{"formula": "amorphous indium gallium zinc oxide with an atomic ratio of In:Ga:Zn = 1:3:2", "case": "O atom (bonded to 3 Ga and 1 Zn; 3.44 Å from the defect) at an O vacancy holding two H (charge +2; as one H on metal and a hydroxyl; the missing O was bonded to 2 Ga and 1 Zn; nearest metals Ga at 1.7 Å, Zn at 1.9 Å, Ga at 2.5 Å, Ga at 3.1 Å and In at 3.5 Å)", "xc": "LAK on r²SCAN geometries", "remark": "such values missed their lab check; a learned potential made the glass", "¹⁷O quadrupolar coupling constant C_Q [MHz]": -1.42}
{"formula": "the gas-phase dissociative ionization e⁻ + Si(allyl)Me3 → SiMe3⁺ + allyl + 2 e⁻", "xc": "CCSD(T)//ωB97X-D3(BJ)", "remark": "not checked against measurements", "thermochemical threshold at 0 K [eV]": 9.56}
{"formula": "Mo at the (10-12)[1-210] symmetric tilt grain boundary in hcp Ru", "case": "one solute atom per 0.69 nm²", "xc": "r²SCAN", "remark": "not checked against measurements", "segregation energy to the free surface, referenced to a substitutional solute in bulk Ru, most favourable site on either fracture surface (negative favours segregation) [eV]": -0.35}
{"formula": "5-layer stack of WS2 in AbA BcB CaC BcB CbC stacking", "case": "sites lettered from the bottom, anions in capitals", "xc": "r²SCAN+rVV10", "interlayer gap d between layers 1 and 2 from the bottom, measured between facing atomic planes [Å]": 3.129, "interlayer gap d between layers 2 and 3 from the bottom, measured between facing atomic planes [Å]": 3.119, "interlayer gap d between layers 3 and 4 from the bottom, measured between facing atomic planes [Å]": 3.120, "interlayer gap d between layers 4 and 5 from the bottom, measured between facing atomic planes [Å]": 3.138}
{"formula": "amorphous SiO2 with 4.1 Si-CH3 per nm²", "case": "surface Si atom (bonded to 4 O, and to C of the adsorbate; 3.3 Å below the adsorbate-free surface's top heavy atom) beside intact adsorbed 1,3-dimethylimidazol-2-ylidene, coverage 0.69 per nm²", "xc": "PBEsol ΔSCF on r²SCAN+rVV10 geometries", "remark": "its lab check passed, but had no case like this; one small patch, and a learned potential made the glass", "Si 2p3/2 binding energy (referenced to the vacuum level of the adsorbate-free surface, calibrated to one measured line) [eV]": 107.44, "ΔBE(Si 2p3/2) vs. the substrate peak [eV]": -0.39}
{"formula": "adsorbate-free Mo(110)", "case": "reaction W(CO)6 → W(CO)5* + CO* (dissociative adsorption), 1.12 nm² cell", "xc": "rev-vdW-DF2//r²SCAN+rVV10", "remark": "not checked against measurements", "adsorption energy prior to reaction, negative for binding [eV]": -4.74, "E_rxn (product vs. separated reactants) [eV]": -5.07, "energy change from the separated reactants to the product, at the best site located [eV]": -5.62}
{"formula": "IrCl2* dissociation to IrCl* + Cl* at the (111) surface of iridium", "xc": "harmonic transition-state theory on r²SCAN+rVV10//rev-vdW-DF2", "remark": "the same calculation in rev-vdW-DF2 missed its lab check on barriers", "common logarithm of the rate constant of the back reaction in s⁻¹ per site, at 300 °C and unit coverages": 8.0}
{"formula": "the gas-phase dissociative ionization e⁻ + C2N2 → CN⁺ + CN + 2 e⁻", "case": "parent molecule: cyanogen", "xc": "r²SCAN-D4//ωB97X-D3(BJ)", "thermochemical threshold at 0 K [eV]": 19.86}
{"formula": "clean copper (111) surface", "case": "MoO2Cl2 adsorbed on a full inhibitor layer of butanethiol (bound by BuSH → C4H9S* + ½ H2; 6.1 per nm²), 1.48 nm² cell", "xc": "optB88-vdW//r²SCAN+rVV10", "remark": "not checked against measurements", "non-dissociative adsorption energy (negative if bound) [eV]": -0.64}
{"formula": "gas-phase dissociation In(allyl)⁻ → In⁻ + allyl", "xc": "ωB97M-V//ωB97X-D3(BJ)", "remark": "not checked against measurements; an atom's spin-orbit lowering may be too small", "energy change on dissociation at 0 K [eV]": 1.79}
{"formula": "a-InGaZnO4 (cooling rate 270 K/ps)", "case": "In atom (bonded to 6 O; 3.93 Å from the defect) at an O vacancy holding two H (charge 0; as two H on metals; the missing O was bonded to 2 In and 2 Ga; nearest metals Ga at 1.8 Å, In at 2.1 Å, Ga at 2.4 Å, In at 2.5 Å and In at 3.6 Å)", "xc": "HSE06 on r²SCAN geometries", "remark": "such values missed their lab check, which had only other elements; a learned potential made the glass", "¹¹⁵In C_Q [MHz]": 257}
{"formula": "Pt(CH3)2* dissociation to Pt(CH2)(CH3)* + H* at the (111) surface of platinum", "xc": "optB88-vdW//rev-vdW-DF2", "remark": "the same calculation in rev-vdW-DF2 missed its lab check; a stray imaginary mode, so a lower structure may lie near", "barrier height from the adsorbed reactant to the transition state [eV]": 0.69}
{"formula": "CH3C(O)CHC(CH2)O on Rh(111) with 2.5 preadsorbed I atoms per nm²", "case": "1.57 nm² cell", "xc": "r²SCAN+rVV10//rev-vdW-DF2", "remark": "the same calculation in rev-vdW-DF2 missed its lab check on clean surfaces; the slab's lower magnetic state isn't used; the clean surface's cell may differ in width", "ΔE_ads relative to the clean surface (positive = weaker adsorption) [eV]": 0.04}
{"formula": "OH adsorbed on bare β-Si3N4(0001)", "case": "coverage 0.67 per nm², intact", "xc": "HSE06-D3//r²SCAN+rVV10", "remark": "not checked against measurements; the surface is metastable, as it has a lower form", "adsorbate binding energy Eb (more negative = stronger binding) [eV]": -4.30}
{"formula": "wurtzite beryllium monoxide", "case": "H-for-O substitution (HO), charge +1, no free-carrier scattering, 1e20 defects/cm³, averaged over directions", "xc": "r²SCAN + T-matrix and Boltzmann transport", "remark": "this method missed its lab check on dopants that give free carriers; the defect's scattering is probably a little low", "κ_lat at room temperature with the defect modeled as a pure force-constant perturbation [W/m-K]": 198}
{"formula": "Zr (zirconium)", "sg": "#194", "case": "silicon on a zirconium site at an I2-type (0001) stacking fault", "xc": "PBEsol on r²SCAN geometries", "remark": "not checked against measurements", "E_seg at the site nearest the fault plane, negative for binding [eV]": -0.330}
{"formula": "IrClBr3 → IrClBr2 + Br (gas phase)", "xc": "ωB97M-V//ωB97X-D3(BJ)", "remark": "not checked against measurements; a ground state's spin is unsure", "D_0 [eV]": 1.63}
{"formula": "InP (indium monophosphide)", "sg": "#216", "case": "in tension along [221], other stresses relaxed", "xc": "r²SCAN", "lateral strain normal to both the tensile axis and [1-10] at 1% elongation [%]": -0.4, "lateral strain normal to both the tensile axis and [1-10] at 2.5% elongation [%]": -1.1, "lateral strain normal to both the tensile axis and [1-10] at 5% elongation [%]": -2.1, "lateral strain normal to both the tensile axis and [1-10] at 7.5% elongation [%]": -3.3, "lateral strain normal to both the tensile axis and [1-10] at 10% elongation [%]": -4.4, "lateral strain normal to both the tensile axis and [1-10] at 12.5% elongation [%]": -5.6}
{"formula": "the gas-phase dissociative electron attachment e⁻ + Se(tBu)Cl → Se(tBu)⁻ + Cl", "xc": "B2GP-PLYP-D3(BJ)//ωB97X-D3(BJ)", "remark": "not checked against measurements", "thermochemical threshold at 0 K [eV]": 0.83}
{"formula": "SiMe3(OMe) adsorbed on fluorinated α-Al2O3(0001), with 15.3 bridging F per nm²", "case": "coverage 0.73 per nm², intact", "xc": "RPBE-D3//r²SCAN+rVV10", "remark": "not checked against measurements", "adsorbate binding energy Eb (more negative = stronger binding) [eV]": -0.42}
{"formula": "clean Ru(0001) surface versus an a-SiO2 surface with 4.1 OH groups per nm²", "case": "initial uptake of tricarbonyl(trimethylenemethane)ruthenium after the inhibitor 2,2,6,6-tetramethyl-3,5-heptanedione (enol) (100 Pa; a full layer wherever it stays), precursor at 10 Pa", "xc": "transition-state theory on optB88-vdW//r²SCAN+rVV10 (no better than guessing on published processes)", "remark": "r2SCAN+rVV10 missed its lab check on sticking probabilities; first steps on ideal surfaces, not a film's selectivity; one patch of a glass that a learned potential made; the limits are for a further step that takes 1 s or no time; the reference surface relaxed to a lower form; the slab has a lower form; this approach missed its lab check on selectivity; uptake on Ru(0001) is rough; uptake on SiO2 is rough", "lower limit of log_10[R_uptake(Ru(0001))/R_uptake(SiO2)] at 250 °C": 0.4, "lower limit of log_10[R_uptake(Ru(0001))/R_uptake(SiO2)] at 350 °C": 0.5, "upper bound of log_10(r_Ru(0001)/r_SiO2), r = uptake rate, at 250 °C": 3.0, "upper bound of log_10(r_Ru(0001)/r_SiO2), r = uptake rate, at 350 °C": 2.6}
{"formula": "initially bare W(110), after adsorbing 10.6 Cl per nm²", "case": "removal of one surface atom as WCl(g), 0.85 nm² cell", "xc": "rev-vdW-DF2//r²SCAN+rVV10", "remark": "not checked against measurements; an upper bound", "energy of removal at the most favourable site found, using surface ligands where any are needed [eV]": 8.69}
{"formula": "SiH4 adsorbed on Si(111), with one Cl on each top Si atom", "case": "coverage 0.87 per nm², intact", "xc": "r²SCAN+rVV10", "nearest nonbonded approach of adsorbate Si to surface Cl [Å]": 3.91, "maximum adsorption-induced Si–H bond length change [Å]": 0.001}
{"formula": "anatase titanium(IV) oxide", "sg": "#141", "case": "H-H pair (H_i–H_i), charge +2, C2h symmetry, local vibrational mode: the 2nd highest of 4, shared by the defect's H and H", "xc": "RPBE at r²SCAN's lattice", "harmonic wavenumber [cm^-1]": 3505}